Calculated properties

## gaseous TiF2(NMe2), name: (dimethylamido)difluorotitanium
G0W0@ωB97X-D3(BJ)//ωB97X-D3(BJ) results
remark: not checked against measurements
ionisation energy of occupied level 1, counted from the highest, degenerate levels grouped: 8.0 eV
ionisation energy of occupied level 2, counted from the highest, degenerate levels grouped: 9.3 eV
ionisation energy of occupied level 3, counted from the highest, degenerate levels grouped: 12.0 eV
ionisation energy of occupied level 4, counted from the highest, degenerate levels grouped: 13.6 eV
ionisation energy of occupied level 5, counted from the highest, degenerate levels grouped: 14.2 eV
ionisation energy of occupied level 6, counted from the highest, degenerate levels grouped: 14.4 eV

## MgF2(110), reaction Mg(tfac)2* → Mg vacancy + Mg(tfac)2(g) (tfac = trifluoroacetylacetonate) at a top Mg atom (originally bonded to 5 F), 1.58 nm² cell
rev-vdW-DF2//r2SCAN+rVV10 results
remark: not checked against measurements; a state may be metastable
desorption energy of the etching product: 3.64 eV

## MgO, Ga substituting for Mg (Ga_{Mg}), net spin 1 μB at charge 0 and 0 μB at charge -1
HSE06 hybrid DFT results
remark: one charge is never the lowest (negative U)
(0/-) charge transition level above the VBM: 5.45 eV
(0/-) charge transition level below the CBM: 1.09 eV

## the gas-phase oxidative addition Ru(acac)2(CO) + SiH2Cl2 → RuH(SiHCl2)(acac)2(CO), acac: acetylacetonate
PBE0-D3(BJ)//ωB97X-D3(BJ) results
remark: the same calculation in ωB97M-V missed its lab check on transition metals' reaction enthalpies; the bond is only partly broken in the product
enthalpy change from reactants to products at 298 K: -88.6 kJ mol⁻¹

## Ge4Se3S in P-1, Rh on Ge's site, an ordered alloy, on the 2i site with 1 S + 2 Se neighbours at a mean 2.53 Å
DD-RSH-CAM results
remark: less sure for a partly filled d or f shell; a lower state may be missing
(+/0) charge transition level above the VBM: 0.26 eV
(+/0) charge transition level below the CBM: 1.16 eV
(0/-) charge transition level above the VBM: 0.78 eV
(0/-) charge transition level below the CBM: 0.63 eV

## GaN, Fe-B pair (Fe_{Ga}–B_{Ga}), charge +1, spin 3, about C1 symmetry, nucleus: Ga with 4 N at 1.94 to 1.96 Å, 3.18 Å from the atom with the most spin
DD-PBE0 on HSE06 geometries results
remark: a state with opposed spins is lower; not HSE06's ground state
nuclear quadrupole coupling constant (NQCC) of gallium-69: 5.74 MHz
∫(ρ↑ − ρ↓) dV over the atom's Voronoi cell: 0.010 electrons

## OH⁻-mediated W–O bond scission in the WO₃ model cluster WO₂(OH)-OWO₂OH in water, 6 further explicit waters, etchant at 1 mol/L, hydrolysis
LC-ωPBE-D3(BJ)/SMD//B3LYP-D4 results
remark: this method missed its lab check; includes the metal's uptake of water; the metal may hold too few waters; forms with a further bridge, which can be much lower, were left out
G(reactant complex) − G(separated reactants) at 25 °C: -129.4 kJ mol⁻¹
Gibbs energy ΔG of the post-reactive complex relative to the reactants at infinite separation (25 °C): -104.0 kJ mol⁻¹

## initially clean W(110) with 4.7 Cl atoms added per nm², recoil ejection of WCl2 from the surface, kick along the outward normal to the group WCl2 as a whole with ligands that it shared with its neighbours, which has 10 W-W and 4 Cl-W bonds to the surface and whose W lies 1.83 Å below the highest atom, 0.85 nm² cell at 0 K
r2SCAN+rVV10 on r2SCAN geometries results
remark: the same calculation in r2SCAN missed its lab check on differences between elements' cohesive energies
rigid separation energy of neutral WCl₂ from the surface (no atoms relaxed): 12.98 eV

## orthorhombic Sb₂S₃, Ga substituting for Sb (Ga_{Sb}), on the 4c site with 5 S neighbours at a mean 2.70 Å
HSE06 hybrid DFT results
remark: a charge may not be stable; a lower state may be missing
(0/2-) charge transition level above the VBM: 1.55 eV
(0/2-) charge transition level below the CBM: 0.29 eV

## bare (101̄0) face of AlN, F atom (bonded to Al of the surface; the higher in binding energy of 2 such) of reacted hexafluorobutadiene (split into 3 × F (on Al) and C4F3 (on Al and N)), coverage 1.08 per nm²
HSE06 ΔSCF on r2SCAN+rVV10 geometries results
remark: not checked against measurements; other products may be lower
shift in F 1s binding energy relative to F–C in gaseous C₄F₆ at 1.31 Å bond length: -5.76 eV

## N₂O(ad) → NO(ad) + N(ad) on Cp/Ru(0001) (Cp precoverage 1.9 × 10¹⁴ cm⁻²), 1.59 nm² cell
r2SCAN+rVV10//rev-vdW-DF2 results
remark: the same calculation in rev-vdW-DF2 missed its lab check on clean surfaces' barriers; the clean surface's value is doubtful; the clean surface's cell may differ in width
ETS(covered) − ETS(clean), both relative to the gas phase: -0.17 eV

## O on hfac-precovered Ir(111) (1.9 hfac nm⁻²), 1.61 nm² cell, hfac: hexafluoroacetylacetonate
RPBE//rev-vdW-DF2 results
remark: the same calculation in rev-vdW-DF2 missed its lab check on clean surfaces
formation energy relative to H₂O(g) and H₂(g): 1.03 eV

## AlSc in Pm3̄m, vacancy-assisted K migration, on Sc's site, paired with a vacancy of Sc
r2SCAN meta-GGA results
remark: not checked against measurements; may not be converged with the cell's size
solute–vacancy binding energy (positive = attractive): 0.22 eV

## Si0.5Ge0.5(100), with OH on each dimer's Si and H on its Ge, on alternate sides of the row, C atom (in C8H25N4Zr; bonded to 3 H and N; one of 8 alike) of reacted Zr(NMe2)4 (turned into C8H25N4Zr (with H from the slab, on O)), coverage 0.82 per nm²
r2SCAN+rVV10 results
remark: one random arrangement of the alloy; other products may be lower
bond length d(C-H): 1.09 angstrom
bond length d(C-N): 1.47 angstrom
vertical offset Δz from the highest non-H atom of the pre-adsorption surface: 2.5 angstrom

## a-InGaZnO (In:Ga:Zn = 2:3:1), O atom (bonded to 1 In and 2 Ga; 3.93 Å from the defect) at an O vacancy (charge +2; the missing O was bonded to 3 In; nearest metals In at 2.2 Å, In at 2.4 Å, In at 2.7 Å, Ga at 2.8 Å and Zn at 3.3 Å)
r2SCAN meta-GGA results
remark: such values missed their lab check; a learned potential made the glass; the sign means little, as η is near 1
NQCC C_Q for ¹⁷O: -5.70 MHz
quadrupolar asymmetry parameter ηQ: 0.98

## Mg/Mo co-doped rocksalt GaN with 25% Mg and 8.33% Mo on the cation sites, stress-free, one quasi-random Ga32Mg12Mo4N48 cell
HSE06 on r2SCAN+rVV10 geometries results
remark: not checked against measurements
highest occupied level relative to that of the wurtzite phase, aligned at the anions: -0.60 eV
conduction band edge position relative to the wurtzite conduction band edge, aligned at the anions: 0.29 eV

## Co(CH2CHCH2)(CO)3 adsorbed on Co/Si-terminated CoSi(100) precovered with 2.6 N(CH3)2 per nm², 1.56 nm² cell
rev-vdW-DF2 results
remark: this method missed its lab check on clean surfaces; an adsorbed state may be short-lived
Ead (negative = bound): -1.56 eV
change in E_ads with respect to the pristine surface (positive = less strongly bound): 0.45 eV

## uncovered Cu(111) surface, reaction AlMe* → Al* + Me* (further dissociation; following AlMe3 → AlMe2* + Me* and then AlMe2* → AlMe* + Me*; the grafted Al is bonded to three Cu of the surface), 0.88 nm² cell
RPBE//r2SCAN+rVV10 results
remark: not checked against measurements
barrier height: 1.88 eV
backward reaction barrier: 0.06 eV

## reaction Ni(iPr-amd)2(g) + Al(C2H5)3(g) → NiAl(s) + 2 CH3CH(CH3)NC(CH3)NC(CH3)CH3(g) + 3 C2H4(g) + 5/2 H2(g), iPr-amd: N,N'-diisopropylacetamidinate
optB88-vdW//rev-vdW-DF2 results
remark: this method missed its lab check, putting depositions too far uphill
ZPE-uncorrected reaction energy (electronic energies only): 2.32 eV
reaction free energy at 200 °C with each gas at 1 bar: -2.24 eV
reaction free energy at 300 °C with each gas at 1 bar: -3.03 eV
reaction free energy at 400 °C with each gas at 1 bar: -3.82 eV

## OH⁻-mediated Si–O bond scission in the SiO₂ model cluster Si(OSiH₃)F₂-OSiH₃ in water, 4 further explicit waters, etchant at 1 mol/L, associative path
PBE0-D3(BJ)/SMD//B3LYP-D4 results
remark: this method missed its lab check; the change with temperature is unreliable
decadic logarithm of the Eyring–Polanyi rate per bond in s⁻¹ at 80 °C with etchant at 1 mol dm⁻³: 4.0

## a-InGaZnO (In:Ga:Zn = 1:1:4), hydroxyl's H at interstitial H (charge +1)
LAK on r2SCAN geometries results
remark: such values missed their lab check, which had only other elements; a learned potential made the glass; most sites include a lasting rearrangement of the glass
²H quadrupole coupling e²qQ/h (C_Q), average magnitude over 23 sites: 0.224 MHz
unsigned quadrupolar coupling C_Q of the ²H nucleus, lowest value among 23 sites: 0.161 MHz
unsigned quadrupolar coupling C_Q of the ²H nucleus, greatest value among 23 sites: 0.297 MHz
site-to-site variation in the absolute ²H quadrupole coupling constant C_Q (1σ, 23 sites): 0.037 MHz
²H nuclear quadrupole coupling constant C_Q for H on O coordinated to 1 Ga and 2 Zn (mean absolute value, 4 sites): 0.205 MHz
²H nuclear quadrupole coupling constant C_Q for H on O coordinated to 1 In and 2 Zn (mean absolute value, 6 sites): 0.215 MHz

## bixbyite In2O3 in Ia-3, Hg on In's site, on the In site with 6 O neighbours at a mean 2.19 Å, net spin 0 μB at charge +1 and 1 μB at charge 0
HISS results
remark: a lower electronic state was found; such barriers missed their lab check, and real ones can be far lower
classical e⁻ capture barrier (CCD curve crossing, q_initial = +1): 0.21 eV
Marcus barrier for electron capture in charge state +1: 0.32 eV

## hexagonal La₂O₃ in P3̄m1, Au interstitial defect (Auᵢ), in the lowest form on its migration path
r2SCAN meta-GGA results
remark: a rival form or path lies close; not checked against measurements
relaxation volume in charge state +1 with the Fermi level at the valence band maximum: 30.5 Å3
ΔV_rel (q = +1, EF = EC): 30.8 Å3

## amorphous-phase GeSe₂, one CO2 molecule, at one cell's lowest site, centred 3.15 Å from the nearest atom of the undisturbed glass, closest contact C to Se 3.34 Å
rev-vdW-DF2 on r2SCAN+rVV10 geometries results
remark: not checked against measurements; a learned potential made the glass
solution energy E_sol (gas-phase reference, negative = bound): -0.33 eV

## Ta₂N in P3̄1m, Be interstitial migration
r2SCAN meta-GGA results
net Bader charge of the Be atom in the transition state: 0.55 e
m_Be at the TS: 0 Bohr magnetons
transition-state relaxation volume: 8.8 Å3
minimum Be-Ta distance at the transition state: 2.04 angstrom

## corundum (Al₂O₃), La-C pair (La_{Al}–C_{O}), charge 0
r2SCAN meta-GGA results
net Bader charge of one oxygen atom located 3.5 Å from the centre of the defect: -1.63 e
net Bader charge of one aluminum atom located 3.6 Å from the centre of the defect: 2.51 e
net Bader charge of one aluminum atom located 4.4 Å from the centre of the defect: 2.51 e

## the gas-phase protolysis SiCl3OCH3 + CH3OH → SiCl2(OCH3)2 + HCl
PBE0-D3(BJ)//ωB97X-D3(BJ) results
remark: the same calculation in ωB97M-V missed its lab check on activation energies
ΔH‡(298 K) relative to separated reactants on the singlet surface: 55.4 kJ mol⁻¹

## α-MoTe₂, Ru interstitial defect (Ruᵢ), with the pure elements as reservoirs
rev-vdW-DF2 with HSE06 band edges results
remark: a lower state may be missing; not checked against measurements
formation energy ΔEf with the Fermi level at the center of the bandgap: 2.26 eV
defect charge state q (EF at midgap): 1 e

## wurtzite ZnO with Cd on 8.33% of the cation sites, (0001) film at -1% biaxial strain, one quasi-random Zn44Cd4O48 cell
r2SCAN+rVV10 results
volume per cation: 23.81 Å3
axial ratio c/a: 1.641
average internal structural parameter u: 0.3748
average in-plane normal stress, (σ1 + σ2)/2, tension positive: -2.1 GPa

## dangling bond on a silicon atom with two Si and one O nearest neighbors, in the vicinity of the HfO₂/Si(001) interface, 0.4 Å into the Si from interface 1, the upper (001) face of Si against HfO2, total charge 0, reaction: Si-H + HF → Si-F + H2
r2SCAN meta-GGA results
remark: one path at one site in one model; only H's modes are counted; not checked against measurements
zero-point energy of the transition state minus that of the reactant state, with hydrogen: -0.098 eV
ΔE_ZPE‡ (forward, D): -0.069 eV
ZPVE correction to the reverse reaction barrier with H: 0.016 eV
zero-point energy correction to the reverse barrier for deuterium: 0.011 eV
zero-point energy contribution to ΔE of reaction, with hydrogen: -0.114 eV
ZPE correction to the reaction energy (D): -0.080 eV

## 4H-SiC in P63mc, N on C's site next to N on C's site, in its lowest form at each charge
HSE06 hybrid DFT results
remark: not checked against measurements
formation energy change ΔE_form of the defect in charge state 0 for a -1.5% hydrostatic change in cell volume: -20 meV
formation energy change ΔE_form of the defect in charge state 0 for a +1.5% hydrostatic change in cell volume: 12 meV
formation energy at -2% (001) biaxial strain relative to the unstrained crystal, q = 0: 30 meV
strain-induced shift in formation energy for the lowest-energy defect orientation, uniaxial stress along [100], -1% strain, q = 0: -52 meV

## diamond cubic Si in Fd-3m, B on Si's site next to interstitial Si, net spin 0 μB at charge +1 and 1 μB at charge 0
DD-r2SCAN results
remark: one charge is never the lowest (negative U); the carrier changes its orbital on the way; such barriers missed their lab check, and real ones can be far lower
height of the crossing point above the initial-state minimum in the configuration coordinate diagram, hole capture at q = 0: 0.09 eV